Computed values

the gas-phase dissociative electron attachment e⁻ + AlMe2(OEt) → AlMe(OEt) + CH3⁻ / ωB97M-V//ωB97X-D3(BJ) (remark: not checked against measurements) / thermodynamic threshold (T = 0 K): 3.57 eV
bare rutile TiO2(110), ordered monolayer of the phosphonic acid C12H27O3P (R-PO(OH)2 → RPO3H* + H*, R = dodecyl, H* on a surface anion), 2.61 molecules per nm², 1 per cell / optB88-vdW on rev-vdW-DF2 geometries (remark: this kind of calculation missed its lab check; sensitive to the slab's thickness; such changes were mostly too negative) / Φ<sub>coated</sub> − Φ<sub>uncoated</sub> (step in E<sub>vac</sub> at zero band bending): -1.17 eV
loss of one P atom from P(NH<sub>2</sub>) to give NH<sub>2</sub> in the gas phase / CCSD(T)//ωB97X-D3(BJ) (remark: not checked against measurements; a ground state's spin is unsure) / bond dissociation energy D_0: 2.99 eV
clean α-Al<sub>2</sub>O<sub>3</sub>(0001) slab, Si atom (in C3H9OSi; bonded to O and 2 C, and to O of the surface) of reacted SiMe3(OMe) (split into C3H9OSi (on Al and O) and CH3 (on Al)), coverage 0.73 per nm² / PBEsol ΔSCF on r2SCAN+rVV10 geometries (remark: its lab check passed, but had no case like this; other products may be lower) / Si 2p3/2 core-level binding energy (CLBE, from the surface's pre-adsorption vacuum level, aligned to one measured peak): 107.13 eV
monoclinic (P21/c) ZrO2 with Mg on 3.12% of the cation sites and compensating vacancies on 1.56% of the O sites, clamped to the polar phase's (111) plane at +1% biaxial strain, in its own lowest orientation, one quasi-random Zr31MgO63 cell / GGA-PBEsol (remark: not checked against measurements; the monoclinic phase is strongly distorted) / pseudocubic lattice parameter, shortest axis: 4.942 Å / intermediate pseudocubic lattice parameter: 5.100 Å / pseudocubic long-axis length: 5.295 Å
F on O's site in a stack of monoclinic HfO2(010) between Pt(111) electrodes, 2.4 Å from the electrode's outer plane at interface 1, at a site bonded to 2 Hf + 1 Pt, 9.4×10¹³ per cm² / GGA-PBEsol (remark: one site in one model; not checked against measurements) / ΔE<sub>f</sub> at the gate-electrode Fermi level, F<sub>2</sub> and O<sub>2</sub> molecules as references: -0.94 eV
isolated system of one neutral selenium atom and one neutral lead atom, lowest electronic state found, classical scattering by the repulsive part of the potential, by centre-of-mass energy / scalar-relativistic LDA (remark: not checked against measurements) / transport cross-section σ<sub>tr</sub> at E = 100 eV: 5.08 Å² / transport cross-section σ<sub>tr</sub> at E = 300 eV: 3.32 Å² / transport cross-section σ<sub>tr</sub> at E = 1000 eV: 1.91 Å² / transport cross-section σ<sub>tr</sub> at E = 3000 eV: 1.04 Å²
bare Cu(111) following hydrogen adsorption, 1.5 × 10¹⁴ cm⁻² H added, removal of one surface atom as Cu(g), 0.66 nm² cell / r2SCAN+rVV10 (remark: not checked against measurements; an upper bound) / lowest removal energy found among the sites, with any ligands supplied by the surface: 5.00 eV